First-principles data

r2SCAN predicts that a (1 0 0) slab of ordered In0.25Al0.75As (space group P-43m, no. 215) (Al (out of InAl) termination above 2 As, from the bulk band edges) has a CBM depth below vacuum of 4.1 eV. r2SCAN gives a (11-23) slab of huntite-type YAl3(BO3)4 (2 O (out of 3 O) termination above B, Al (out of Al2BO), half a plane of O, half a plane of O, Al, half a plane of B, O (out of YO), half a plane of O and 3 O, from the bulk band edges) a CBM depth below vacuum of 1.6 eV.